| crystal | system | theory | remark | shortest F_ads–Ti_surf bond distance [angstrom] | maximum change in Si–F bond length upon adsorption [angstrom] | maximum change in Si–C bond length upon adsorption [angstrom] |
|---|---|---|---|---|---|---|
| SiMe3F adsorbed on bare anatase TiO2(101) | 0.86 intact molecules per nm² | r2SCAN+rVV10 | at best metastable, as a reacted form is lower in r2SCAN+rVV10 | 2.21 | 0.045 | -0.011 |